(100) Ca₂Sb surface (#139), 9.4 Å film by PET-OMat-S (machine-learned potential) → E_surf 0.50 J m-2
Co2NiSi6 (Immm), (001) surface, 22.5 Å film by DFT (LDA) → E_surf 2.04 J m-2